Compound & Space group & Method & Result \\
\hline
SrCuGe & #44 & r²SCAN & calculated bandgap energy 0.00 eV \\
NaICl6 & C2/c & r2SCAN+rVV10 & d$_{NN}$(I–Cl) 2.48 Å; d$_{NN}$(Na–Cl) 2.91 Å \\
CaLaCuZn & #216 & r²SCAN & 3d-projected local density of states at the Fermi level per eV per calcium atom 0.36; 5d-projected local density of states at the Fermi level per eV per lanthanum atom 1.09; 4f-projected local density of states at the Fermi level per eV per lanthanum atom 0.12; 3d-projected local density of states at the Fermi level per eV per copper atom 0.097; 3d-projected local density of states at the Fermi level per eV per zinc atom 0.008 \\
UPu$_4$S$_{10}$ & #87 & r²SCAN & Bader partial charge averaged over U sites 2.20 e; Bader partial charge averaged over Pu sites 1.97 e; Bader partial charge averaged over S sites -1.01 e \\